First-principles data

1. Mo3VS8 (space group P63/mmc): GFN1-xTB (tight binding) (remark: doubtful: it relaxed to a cell whose proportions differ from the given one's by over 8%) mean density of states in a window of roughly ±0.4 eV centred on EF 0.680 states/eV per atom, configurational energy (Pmm2 ordering taken as zero) 30.24 meV atom⁻¹
2. RhCu6 (space group R-3m): BEEF-vdW mean density of states in a window of roughly ±0.2 eV centred on EF 0.370 states/eV per atom
3. Hf2MnPt9 (space group P4/mmm): BEEF-vdW cell volume per atom 16.2 A^3/atom
4. LaLuGeN2O2 (space group P3m1): MACE-MPA-0 (machine-learned potential) (remark: doubtful: the cell is unstable against strain in DFT) second-order elastic constant C44 3.76 GPa, Hill-averaged Poisson ratio 0.422
5. SrAu5Zn (space group I-4m2), 10 GPa: DFT-PBEsol cell volume per atom 17.7 A^3/atom
6. Sc2Se3 (space group R-3): GLLB-SC electron effective mass m* 0.86 m₀
7. SrFe2O6 (space group P-31m): mTASK (remark: not the ground state) maximum local spin moment 2.904 μB
8. InAlPSb (space group P2221): DFT-r2SCAN directional harmonic mean hole mass ⟨1/mh*⟩⁻¹ 0.177 m₀, Hill shear modulus 32.89 GPa, Young's modulus E in the Hill approximation 83.79 GPa, Hill-averaged Poisson ratio 0.274, empirically estimated Vickers hardness 4.967 GPa
9. LaGa2 (space group P6/mmm): GW (G₀W₀@PBEsol) mean density of states in a window of roughly ±0.2 eV centred on EF 0.417 states/eV per atom, mean carrier speed at the Fermi energy 6.215 10⁵ m/s
10. C10H2F4O2S (space group P-1), 4 GPa: rVV10 (remark: without LO-TO splitting) highest phonon wavenumber at q = 0 (without LO–TO splitting) 3254 1/cm
11. Ti3Ru5 (space group P4/mmm): DFT-PBEsol cell volume per atom 14.1 A^3/atom
12. BNH2 (space group P43212): r²SCAN+D3(BJ) electron effective mass m* 1.74 m₀